Simulation summary

W monomer on Cu(100) with a quarter of the first-layer atoms replaced by Ag by transition-state theory on PBEsol with r2SCAN+rVV10's prefactor (remark: not checked against measurements; the adatom is metastable, as it's lower once it enters or rearranges the surface; the added element's arrangement is assumed) => rate per path of hopping in the easiest direction (25 °C) 0.19 s⁻¹, rate per path of hopping in the easiest direction (100 °C) 87 s⁻¹, rate per path of hopping in the easiest direction (250 °C) 94000 s⁻¹, rate per path of hopping in the easiest direction (400 °C) 4.5e+06 s⁻¹
a single Os adatom on Ir(111) by transition-state theory on r2SCAN+rVV10 (remark: this method missed its lab check on barriers; functionals disagree on its spin) => rate per path of hopping in the easiest direction (25 °C) 460000 s⁻¹, rate per path of hopping in the easiest direction (100 °C) 1e+07 s⁻¹, rate per path of hopping in the easiest direction (250 °C) 3.4e+08 s⁻¹, rate per path of hopping in the easiest direction (400 °C) 2.4e+09 s⁻¹